formula & space group & method & result \\
\hline
ordered Zr$_{0.2}$Ti$_{0.8}$Co & P4/mmm, tetragonal & r2SCAN + spin-orbit coupling & μ$_{orb}$ of Zr (spins ∥ c) -0.005 Bohr magnetons; orbital moment of Zr for a-axis magnetisation -0.004 Bohr magnetons \\
MnHf$_{2}$ & P-3m1, trigonal & r2SCAN + spin-orbit coupling & μ$_{orb}$ of Hf (spins ∥ c) -0.047 Bohr magnetons; μ$_{orb}$ of Mn (spins ∥ c) -0.031 Bohr magnetons; orbital moment of Hf for a-axis magnetisation -0.035 Bohr magnetons \\
PdMnBi$_{2}$O$_{6}$ & R3, rhombohedral & r2SCAN + spin-orbit coupling & Mn orbital magnetic moment (spin quantization axis along [0.25 0.39 1]) -0.009 Bohr magnetons; Pd orbital magnetic moment (spin quantization axis along [0.25 0.39 1]) 0.004 Bohr magnetons; Mn orbital magnetic moment (spin quantization axis along [0 1 −0.04]) -0.007 Bohr magnetons; Pd orbital magnetic moment (spin quantization axis along [0 1 −0.04]) 0.000 Bohr magnetons \\
Ga$_{2}$Pt$_{2}$MnTi & P-3m1, trigonal & r2SCAN + spin-orbit coupling & orbital moment of Pt for a-axis magnetisation 0.008 Bohr magnetons; orbital moment of Ga for a-axis magnetisation 0.000 Bohr magnetons \\
Rh$_{6}$NiFe & P4/mmm, tetragonal & r2SCAN + spin-orbit coupling & μ$_{orb}$ of Fe (spins ∥ c) 0.056 Bohr magnetons; orbital moment of Fe for a-axis magnetisation 0.065 Bohr magnetons \\
AgPt$_{2}$Mn & P4/mmm, tetragonal & r2SCAN + spin-orbit coupling & μ$_{orb}$ of Mn (spins ∥ c) 0.037 Bohr magnetons; μ$_{orb}$ of Mn (spins ∥ b) 0.037 Bohr magnetons \\
cesium chromium vanadium oxide (CsCrV2O7) & P2/c & r2SCAN + spin-orbit coupling & μ$_{orb}$ of Cr (spins ∥ c) -0.025 Bohr magnetons; μ$_{orb}$ of V (spins ∥ c) -0.001 Bohr magnetons; Cr orbital magnetic moment (spin quantization axis along [1 0 0.24]) -0.025 Bohr magnetons; V orbital magnetic moment (spin quantization axis along [1 0 0.24]) -0.002 Bohr magnetons \\
ThCo2As2 & P4/nmm & r2SCAN + spin-orbit coupling & μ$_{orb}$ of Th (spins ∥ c) -0.025 Bohr magnetons; orbital moment of Th for a-axis magnetisation -0.022 Bohr magnetons \\
CrB & Pnma & r2SCAN + spin-orbit coupling & Cr orbital magnetic moment (spin quantization axis along [−0.61 1 0]) -0.010 Bohr magnetons \\
Fe$_{3}$ScGe$_{2}$ & P6$_{3}$/mmc, hexagonal & r2SCAN + spin-orbit coupling & μ$_{orb}$ of Sc (spins ∥ c) -0.013 Bohr magnetons; orbital moment of Sc for a-axis magnetisation -0.019 Bohr magnetons \\
GdSF & P4/nmm, tetragonal & r2SCAN + spin-orbit coupling & Gd orbital magnetic moment (spin quantization axis along [0 0.69 1]) 0.015 Bohr magnetons; orbital moment of Gd for a-axis magnetisation 0.016 Bohr magnetons \\
TaFeO$_{4}$ & Cmmm, orthorhombic & r2SCAN + spin-orbit coupling & Fe orbital magnetic moment (spin quantization axis along [1 0.12 0]) 0.015 Bohr magnetons; μ$_{orb}$ of Fe (spins ∥ c) 0.013 Bohr magnetons \\